Computed values

glassy Ga2O3, Ga atom (bonded to 4 O; 3.37 Å from the defect) at an O vacancy with one H 2.3 Å away (charge -1; as H on metal; the missing O was bonded to 3 Ga; the metals nearest to the vacant site are Ga at 1.0 Å, Ga at 1.7 Å, Ga at 3.0 Å, Ga at 3.5 Å and Ga at 3.6 Å) by r2SCAN meta-GGA (remark: not checked against measurements; a learned potential made the glass; metals trap two of the electrons; includes a lasting rearrangement of the glass; without the cell's charged background, about 0.2 eV higher per unit of positive charge; with the core hole its sign may differ) -> Ga 1s binding energy shift without final-state effects, relative to the Ga average in the defect-free film 0.23 eV, initial-state ΔBE(Ga 1s) vs. the same atom without the defect -0.10 eV
non-crystalline In–Ga–Zn oxide with [In]:[Ga]:[Zn] = 2:3:1, Ga atom (bonded to 5 O; 2.54 Å from the defect) at an O vacancy holding one H (charge +1; as H on metal; the missing O was bonded to 2 In and 2 Ga; nearest metals Ga at 1.9 Å, In at 2.3 Å, Ga at 2.5 Å, In at 2.8 Å and Ga at 3.6 Å) by r2SCAN meta-GGA (remark: not checked against measurements; a learned potential made the glass; without the cell's charged background, about 0.2 eV higher per unit of positive charge; with the core hole its sign may differ) -> Ga 1s binding energy shift without final-state effects, relative to the Ga average in the defect-free film 0.04 eV, initial-state ΔBE(Ga 1s) vs. the same atom without the defect 0.14 eV